DFT results

With r²SCAN+rVV10, we obtain for the 180° domain wall on (100) in polar orthorhombic (Pca21) Hf0.5Zr0.5O2 (with the tetragonal pattern kept and the polar layers shifted by half a cell, cations ordered in planes that alternate along c, at -3% biaxial strain across the polar axis) (remark: not checked against measurements) a domain wall formation energy per unit area of 550.2 mJ/m², an Em of the whole wall for one step, with O retained in its cation tetrahedron of 9.7 mJ/m², a polarization step across the wall, oxygen staying in its cation tetrahedron of 127.5 μC/cm² and an excess length normal to the domain wall of -6 pm. With PBEsol on r²SCAN+rVV10 geometries, we obtain for the 180° domain wall on (010) in polar orthorhombic (Pca21) Zr0.964Si0.036O2 (with the tetragonal pattern reversed and the polar layers in register, which is locally Pbca, one random arrangement of 168 sites) (remark: not checked against measurements; a lower form on the path isn't counted) a domain wall formation energy per unit area of 2 mJ/m². With LDA on r²SCAN+rVV10 geometries, we obtain for wurtzite Zn0.750Cd0.250O, 180° domain wall, (10-10) wall plane (IDB*-type inversion domain wall (zigzag), one random occupation of a 216-site cell) (remark: not checked against measurements) a domain wall formation energy per unit area of 153 mJ/m² and a mean domain-wall motion barrier (rigid planar wall, one step) of 233 mJ/m². With PBEsol on r²SCAN+rVV10 geometries, we obtain for the 180° domain wall on (010) in polar orthorhombic (Pca21) Hf0.500Zr0.500O2 (wall without reversal of the tetragonal pattern, polar layer facing polar layer, one random supercell of 216 sites) (remark: not checked against measurements) a domain wall formation energy per unit area of 350 mJ/m² and a mean barrier for the wall to move one step, held flat (with oxygen staying in its cation tetrahedron) of 39 mJ/m². With r²SCAN+rVV10, we obtain for the 180° domain wall on (010) in polar orthorhombic (Pca21) Hf0.929Ti0.071O2 (tetragonal distortion of opposite sign in the two domains, polar layers at the same height, Pbca locally, 1 random configuration, cell size 168 sites) (remark: not checked against measurements) a domain wall formation energy per unit area of -32 mJ/m² and a mean barrier for the wall to move one step, held flat (with oxygen crossing the cation plane) of 242 mJ/m². With HSE06 on r²SCAN+rVV10 geometries, we obtain for the 180° domain wall on (100) in polar orthorhombic (Pca21) ZrO2 (0% a-axis and -3% b-axis strain transverse to the polar axis, tetragonal pattern maintained, polar layers in registry) (remark: not checked against measurements) a domain wall formation energy per unit area of 250.1 mJ/m² and an Em of the whole wall for one step, with O retained in its cation tetrahedron of 74.1 mJ/m². With GGA-PBEsol, we obtain for the 180° domain wall on (100) in polar orthorhombic (Pca21) Hf0.75Zr0.25O2 (with the tetragonal pattern kept and the polar layers in register, cations ordered with one Zr in each 12-atom cell) (remark: not checked against measurements) a domain wall formation energy per unit area of 228.4 mJ/m², an Em of the whole wall for one step, with O retained in its cation tetrahedron of 109.8 mJ/m² and a polarization step across the wall, oxygen staying in its cation tetrahedron of 108.8 μC/cm². With HSE06 on r²SCAN+rVV10 geometries, we obtain for wurtzite Ga0.917La0.083N, 180° domain wall, (10-10) wall plane (IDB*-type inversion domain wall (zigzag), one random occupation of a 216-site cell) (remark: not checked against measurements) a domain wall formation energy per unit area of 205 mJ/m² and a mean domain-wall motion barrier (rigid planar wall, one step) of 535 mJ/m². With r²SCAN, we obtain for the 180° domain wall on (010) in polar orthorhombic (Pca21) HfO2 (with the tetragonal pattern reversed and the polar layers shifted by half a cell, strained across the polar axis by +1.5% along a and 0% along b) (remark: not checked against measurements) a domain wall formation energy per unit area of 341.2 mJ/m², an Em of the whole wall for one step, with O retained in its cation tetrahedron of 644.4 mJ/m² and a polarization step across the wall, oxygen staying in its cation tetrahedron of 97.2 μC/cm². Calculations on wurtzite Ga0.667In0.333N, 180° domain wall, (10-10) wall plane (IDB*-type inversion domain wall (zigzag), one random occupation of a 216-site cell) with PBEsol on r²SCAN+rVV10 geometries (remark: not checked against measurements) yield a domain wall formation energy per unit area of 265 mJ/m² and a mean domain-wall motion barrier (rigid planar wall, one step) of 518 mJ/m². With HSE06 on r²SCAN+rVV10 geometries, we obtain for wurtzite SiC, 180° domain wall, (10-10) wall plane (zigzag IDB*, -4% biaxial strain in the c-plane) (remark: not checked against measurements) a domain wall formation energy per unit area of 579.5 mJ/m². With PBEsol on r²SCAN+rVV10 geometries, we obtain for wurtzite Zn0.583Mg0.417O, 180° domain wall, (10-10) wall plane (IDB*-type inversion domain wall (zigzag), one random occupation of a 216-site cell) (remark: not checked against measurements) a domain wall formation energy per unit area of 150 mJ/m² and a mean domain-wall motion barrier (rigid planar wall, one step) of 198 mJ/m². With LDA on r²SCAN+rVV10 geometries, we obtain for wurtzite CdS, 180° domain wall, (31-40) wall plane (IDB*, kink density 1 per 3.5 cells, wall displacement via kink migration, εxx = εyy = -3% with z along the polar axis) (remark: not checked against measurements) a domain wall formation energy per unit area of 168.3 mJ/m² and an activation energy per unit area for moving the entire domain wall one step of 73.0 mJ/m². Calculations on wurtzite Al0.583Mg0.208Ti0.208N, 180° domain wall, (11-20) wall plane (armchair inversion domain wall, one random 240-site supercell) with r²SCAN on r²SCAN+rVV10 geometries (remark: not checked against measurements) yield a domain wall formation energy per unit area of 218 mJ/m² and a mean domain-wall motion barrier (rigid planar wall, one step) of 206 mJ/m². Calculations on wurtzite GaN, 180° domain wall, (10-10) wall plane (zigzag IDB*, +4% biaxial strain in the c-plane) with HSE06 on r²SCAN+rVV10 geometries (remark: not checked against measurements) yield a domain wall formation energy per unit area of 245.6 mJ/m² and an activation energy per unit area for moving the entire domain wall one step of 417.6 mJ/m². With LDA on r²SCAN+rVV10 geometries, we obtain for wurtzite BeO, 180° domain wall, (10-10) wall plane (zigzag IDB*, +4% biaxial strain in the c-plane) (remark: not checked against measurements) a domain wall formation energy per unit area of 206.2 mJ/m² and an activation energy per unit area for moving the entire domain wall one step of 420.1 mJ/m².